Computed values

| Formula | Space group | Case | Theory | Remark | Result |
|---|---|---|---|---|---|
| TiNbRu4Al2 | R-3m | (10-10) slab, 5.0-Å-thick slab | r²SCAN | - | work function 4.17 eV |
| Co3Pt5GeSi7 | Pm | Al at the Si position (site 5 of 7), dopant: Al, 14.3% | PBEsol | - | density of states within about 0.4 eV of the Fermi level 0.265 states/eV per atom |
| indium disilicate | C2/m | neutral vacancy on the Si sublattice, 33-atom simulation cell | PBE | - | net spin moment of the cell 4 μB; largest spin moment on one atom 0.815 μB |
| Co2NiCu2 | Immm | - | MACE-MPA-0 (machine-learned potential) | - | shear modulus (Hill average) 72.33 GPa; Young's modulus (Hill average) 188.5 GPa; Poisson's ratio (Hill average) 0.303; longitudinal speed of sound in a polycrystal 5.367 km/s; transverse speed of sound in a polycrystal 2.852 km/s; elastic Debye temperature 422.3 K |
| NbVC | P3m1 | - | PET-OMat-S (machine-learned potential) | - | formation energy -0.45 eV per atom |
| HfZrSi2 | P21/c | - | PBEsol | - | volume 17.0 Å³ per atom |
| Mg2Ag | I4/mmm | In at the Mg position, 1/18 substitution | TPSS | doubtful | density of states within about 0.4 eV of the Fermi level 0.256 states/eV per atom |
| Ta2PdS6 | - | W substituting for Ta in a sheet, 25% W | PBEsol | - | work function 5.26 eV |